Computed values

Pd5Cu5B2 (F-43m), neutral Pd-site vacancy (14-fold site), 24-atom cell | HISS | mean density of states in a window of roughly ±0.4 eV centred on E_F: 0.209 states/eV per atom
YSc2N3 (P4/nmm) | DFT (PBEsol) | bulk modulus: 190 GPa
α-V2O5 (Pmmn), (100) surface, 7.1 Å film | DFT-LDA (remark: doubtful: it includes the strain energy of another functional's geometry) | E_surf: 0.65 J m-2
Nb2WS6 (C2/m), ultrathin sheet, 1 layer | HSE06+D3(BJ) | calculated band gap E_g: 0.00 eV